DFT results

1. (101) ordered GaSb$_{0.5}$P$_{0.5}$ surface in I-42d, terminated by half a layer of Ga, with Sb beneath: r²SCAN empty surface states below conduction bottom 0.59 eV, tensile surface stress averaged over directions 1.3 N/m
2. (010) wolframite NiO$_{4}$W surface, terminated by 2 O, with Ni beneath: r2SCAN+U empty surface states below conduction bottom 0.18 eV, tensile surface stress averaged over directions 1.4 N/m
3. (001) AlCa$_{3}$N$_{3}$ surface in P2$_{1}$/c, Ca-terminated, with N beneath: r²SCAN empty surface states below conduction bottom 1.80 eV, tensile surface stress averaged over directions 2.0 N/m
4. (10-10) AlO$_{3}$Rh surface in P6$_{3}$/mmc, AlO$_{2}$-terminated, with Rh$_{2}$O$_{2}$ beneath: r²SCAN empty surface states below conduction bottom 1.13 eV, tensile surface stress averaged over directions 0.8 N/m
5. (010) Al$_{2}$S$_{4}$Sr surface in Cccm, terminated by half a layer of Sr, with S beneath: r²SCAN empty surface states below conduction bottom 0.45 eV, tensile surface stress averaged over directions -0.2 N/m
6. BaNi2(AsO4)2 in R-3, (01-12) surface, ending in O over Ni: r2SCAN+U empty surface states below conduction bottom 0.46 eV, tensile surface stress averaged over directions 0.8 N/m
7. (001) CuAu-I In$_{0.5}$Al$_{0.5}$As surface, terminated by half a layer of In, with As beneath: r2SCAN+rVV10 empty surface states below conduction bottom 0.14 eV, tensile surface stress averaged over directions 0.4 N/m
8. (111) CdMg$_{5}$O$_{6}$ surface in C2/m, Mg$_{2}$O-terminated, with O beneath: r²SCAN empty surface states below conduction bottom 0.96 eV, tensile surface stress averaged over directions 1.7 N/m
9. (10-11) beta-quartz O$_{2}$Si surface, O-terminated, with Si beneath: r²SCAN empty surface states below conduction bottom 0.48 eV, tensile surface stress averaged over directions 2.2 N/m
10. (130) BaCoOS surface in Cmcm, Co-terminated, with Ba beneath: r²SCAN empty surface states below conduction bottom 0.12 eV, tensile surface stress averaged over directions 0.2 N/m
11. (-111) As$_{2}$Cs$_{4}$MnS$_{8}$ surface in P-1, S-terminated, with 2 Cs beneath: r2SCAN+rVV10 empty surface states below conduction bottom 0.14 eV, tensile surface stress averaged over directions 0.2 N/m
12. (100) LiNSr surface in P4$_{2}$/mmc, terminated by half a layer of Sr$_{2}$N, with Li$_{2}$N beneath: r²SCAN empty surface states below conduction bottom 0.41 eV, tensile surface stress averaged over directions 1.1 N/m
13. (001) ordered Ba$_{3}$As$_{1.5}$P$_{0.5}$ surface in P2$_{1}$/c, terminated by half a layer of Ba$_{2}$As$_{2}$, with 2 Ba beneath: r2SCAN+rVV10 empty surface states below conduction bottom 0.22 eV, tensile surface stress averaged over directions -0.2 N/m
14. (010) β-B$_{2}$O$_{3}$ surface, O-terminated, with B beneath: r²SCAN empty surface states below conduction bottom 1.99 eV, tensile surface stress averaged over directions 1.5 N/m
15. (10-1) Ca$_{5}$CuO$_{6}$ surface in C2/m, O-terminated, with Ca$_{5}$CuO$_{4}$ beneath: r²SCAN empty surface states below conduction bottom 0.42 eV, tensile surface stress averaged over directions 1.0 N/m
16. Ba3BiN in P63/mmc, (10-11) surface, ending in half a plane of N over 2 Ba: r2SCAN+rVV10 empty surface states below conduction bottom 0.42 eV, tensile surface stress averaged over directions 0.4 N/m
17. (001) orthorhombic O$_{3}$TiY surface, terminated by 2 O, with O beneath: r²SCAN empty surface states below conduction bottom 0.11 eV, tensile surface stress averaged over directions 2.8 N/m
18. (100) O$_{3}$W surface in Pbcm, terminated by half a layer of O, with W beneath: r²SCAN empty surface states below conduction bottom 0.25 eV, tensile surface stress averaged over directions 2.9 N/m
19. (001) CoO$_{4}$S surface in Cmcm, terminated by half a layer of Co, with O beneath: r2SCAN+U empty surface states below conduction bottom 0.80 eV, tensile surface stress averaged over directions -0.3 N/m
20. (010) ClO$_{8}$Si$_{2}$Y$_{3}$ surface in Pnma, terminated by half a layer of YCl, with O beneath: r²SCAN empty surface states below conduction bottom 0.47 eV, tensile surface stress averaged over directions 0.6 N/m
21. (111) B$_{4}$Bi$_{2}$Cu$_{5}$O$_{14}$ surface in P-1, O-terminated, with Bi beneath: r²SCAN empty surface states below conduction bottom 0.30 eV, tensile surface stress averaged over directions -0.2 N/m
22. Ca3SiO in Pnma, (001) surface, ending in 2 Ca over Ca: r²SCAN (remark: The ionisation energy lies outside the usual range, so it may be wrong) empty surface states below conduction bottom 0.18 eV, tensile surface stress averaged over directions 0.7 N/m
23. (100) C$_{9}$H$_{11}$ClCuN$_{6}$ surface in Pmn2$_{1}$, H-terminated, with H, CN, 2 C, 2 H, N and CuC$_{3}$N$_{2}$H$_{3}$Cl beneath: r2SCAN+rVV10 empty surface states below conduction bottom 0.30 eV, tensile surface stress averaged over directions 0.1 N/m
24. (0001) CaAl2Si2-type As$_{2}$BaMg$_{2}$ surface, terminated by half a layer of Ba, with As beneath: r2SCAN+rVV10 (remark: The ionisation energy lies outside the usual range, so it may be wrong) empty surface states below conduction bottom 0.71 eV, tensile surface stress averaged over directions 0.0 N/m